Calculated properties

M-phase (P21/c) HfO2 (001) film with 6 layers of metal ions and vacuum on both sides, 26 Å² surface cell, 1 HF added to each of the top and bottom faces / HSE06 on r²SCAN+rVV10 geometries (remark: not checked against measurements; sensitive to the arrangement of H; the k-mesh can miss a band edge) / ionisation potential averaged over the two faces 8.69 eV / average electron affinity (EA) of the top and bottom surfaces 2.86 eV / computed Eg (counting any surface states) 5.8 eV